We ran r2SCAN+rVV10 on Ag2SeSnTe2 in Cmc2_1 and found that its splitting between the lowest and next conduction bands at the conduction band minimum is 0.81 eV, its minimum splitting between the top two valence bands near the VBM is 0.05 eV, its effective hole mass m_h* along the direction of smallest mass is 0.94 mₑ, its m_h* along the heaviest direction is 1.72 mₑ, its splitting between the spin-up and spin-down valence band maxima is 0.00 eV and its energy separation to the next band at the valence band maximum is 0.30 eV.

When BeCu2SnTe4 in I-4 is calculated with r2SCAN+rVV10, the splitting between the lowest and next conduction bands at the conduction band minimum is 2.08 eV, the minimum splitting between the top two valence bands near the VBM is 0.00 eV, the effective hole mass m_h* along the direction of smallest mass is 0.41 mₑ, the m_h* along the heaviest direction is 0.43 mₑ, the splitting between the spin-up and spin-down valence band maxima is 0.00 eV and the energy separation to the next band at the valence band maximum is 0.00 eV.

When C2HfN4 in Pbcn is calculated with r²SCAN, the splitting between the lowest and next conduction bands at the conduction band minimum is 0.45 eV, the minimum splitting between the top two valence bands near the VBM is 0.05 eV, the effective hole mass m_h* along the direction of smallest mass is 0.67 mₑ, the m_h* along the heaviest direction is 6.85 mₑ, the splitting between the spin-up and spin-down valence band maxima is 0.00 eV and the energy separation to the next band at the valence band maximum is 0.30 eV.

We ran r²SCAN on Ag2InGaO4 in P-3m1 and found that its splitting between the lowest and next conduction bands at the conduction band minimum is 1.85 eV, its minimum splitting between the top two valence bands near the VBM is 0.00 eV, its effective hole mass m_h* along the direction of smallest mass is 1.63 mₑ, its m_h* along the heaviest direction is 2.77 mₑ, its splitting between the spin-up and spin-down valence band maxima is 0.00 eV and its energy separation to the next band at the valence band maximum is 0.44 eV.

We ran r²SCAN on AgCuGa2O4 in P-6m2 and found that its splitting between the lowest and next conduction bands at the conduction band minimum is 2.07 eV, its minimum splitting between the top two valence bands near the VBM is 0.84 eV, its effective hole mass m_h* along the direction of smallest mass is 2.18 mₑ, its splitting between the spin-up and spin-down valence band maxima is 0.00 eV and its energy separation to the next band at the valence band maximum is 0.86 eV.

We ran r2SCAN+rVV10 on SrLa2O4 in Fd-3m and found that its splitting between the lowest and next conduction bands at the conduction band minimum is 0.17 eV, its minimum splitting between the top two valence bands near the VBM is 0.00 eV, its effective hole mass m_h* along the direction of smallest mass is 4.20 mₑ, its m_h* along the heaviest direction is 4.20 mₑ, its splitting between the spin-up and spin-down valence band maxima is 0.00 eV and its energy separation to the next band at the valence band maximum is 0.00 eV.

We ran r2SCAN+rVV10 on O4SnZr in P2/c and found that its splitting between the lowest and next conduction bands at the conduction band minimum is 0.75 eV, its minimum splitting between the top two valence bands near the VBM is 0.00 eV, its effective hole mass m_h* along the direction of smallest mass is 2.23 mₑ, its m_h* along the heaviest direction is 3.76 mₑ, its splitting between the spin-up and spin-down valence band maxima is 0.00 eV and its energy separation to the next band at the valence band maximum is 0.22 eV.

We ran r²SCAN on olivine-type Ca2GeO4 and found that its splitting between the lowest and next conduction bands at the conduction band minimum is 1.46 eV, its minimum splitting between the top two valence bands near the VBM is 0.00 eV, its effective hole mass m_h* along the direction of smallest mass is 2.28 mₑ, its m_h* along the heaviest direction is 29.82 mₑ, its splitting between the spin-up and spin-down valence band maxima is 0.00 eV and its energy separation to the next band at the valence band maximum is 0.00 eV.

Measurements on GaP (F-43m) find a hole mass of 0.6 m_e (single value). When hexagonal GaP is calculated with r2SCAN+rVV10, the splitting between the lowest and next conduction bands at the conduction band minimum is 1.53 eV, the minimum splitting between the top two valence bands near the VBM is 0.00 eV, the effective hole mass m_h* along the direction of smallest mass is 0.52 mₑ, the m_h* along the heaviest direction is 0.89 mₑ, the splitting between the spin-up and spin-down valence band maxima is 0.00 eV and the energy separation to the next band at the valence band maximum is 0.00 eV.

We ran r²SCAN on hexagonal Li2O2 in P63/mmc and found that its splitting between the lowest and next conduction bands at the conduction band minimum is 2.43 eV, its minimum splitting between the top two valence bands near the VBM is 0.00 eV, its effective hole mass m_h* along the direction of smallest mass is 3.01 mₑ, its m_h* along the heaviest direction is 4.36 mₑ, its splitting between the spin-up and spin-down valence band maxima is 0.00 eV and its energy separation to the next band at the valence band maximum is 0.18 eV.

When Al2S2Se2Zn in C2 is calculated with r²SCAN, the splitting between the lowest and next conduction bands at the conduction band minimum is 0.27 eV, the minimum splitting between the top two valence bands near the VBM is 0.32 eV, the effective hole mass m_h* along the direction of smallest mass is 0.44 mₑ, the m_h* along the heaviest direction is 8.64 mₑ, the splitting between the spin-up and spin-down valence band maxima is 0.00 eV and the energy separation to the next band at the valence band maximum is 0.79 eV.

We ran r2SCAN+rVV10 on AgMo2O8Sb in C2/m and found that its splitting between the lowest and next conduction bands at the conduction band minimum is 0.24 eV, its minimum splitting between the top two valence bands near the VBM is 0.34 eV, its effective hole mass m_h* along the direction of smallest mass is 0.95 mₑ, its m_h* along the heaviest direction is 4.28 mₑ, its splitting between the spin-up and spin-down valence band maxima is 0.00 eV and its energy separation to the next band at the valence band maximum is 0.41 eV.

When O5SrZn4 in P3m1 is calculated with r²SCAN, the splitting between the lowest and next conduction bands at the conduction band minimum is 0.83 eV, the minimum splitting between the top two valence bands near the VBM is 0.00 eV, the effective hole mass m_h* along the direction of smallest mass is 1.38 mₑ, the splitting between the spin-up and spin-down valence band maxima is 0.00 eV and the energy separation to the next band at the valence band maximum is 0.00 eV.

When MgPo in F-43m is calculated with r2SCAN+rVV10, the splitting between the lowest and next conduction bands at the conduction band minimum is 3.92 eV, the minimum splitting between the top two valence bands near the VBM is 0.00 eV, the effective hole mass m_h* along the direction of smallest mass is 0.83 mₑ, the m_h* along the heaviest direction is 0.83 mₑ, the splitting between the spin-up and spin-down valence band maxima is 0.00 eV and the energy separation to the next band at the valence band maximum is 0.00 eV.

When PrMnO4 in I41/amd is calculated with r2SCAN+rVV10, the splitting between the lowest and next conduction bands at the conduction band minimum is 0.57 eV, the minimum splitting between the top two valence bands near the VBM is 0.06 eV, the effective hole mass m_h* along the direction of smallest mass is 1.59 mₑ, the m_h* along the heaviest direction is 10.41 mₑ, the splitting between the spin-up and spin-down valence band maxima is 0.00 eV and the energy separation to the next band at the valence band maximum is 0.16 eV.

When C2HgN2S2 in C2/m is calculated with r²SCAN, the splitting between the lowest and next conduction bands at the conduction band minimum is 1.97 eV, the minimum splitting between the top two valence bands near the VBM is 0.06 eV, the effective hole mass m_h* along the direction of smallest mass is 0.94 mₑ, the m_h* along the heaviest direction is 7.81 mₑ, the splitting between the spin-up and spin-down valence band maxima is 0.00 eV and the energy separation to the next band at the valence band maximum is 0.27 eV.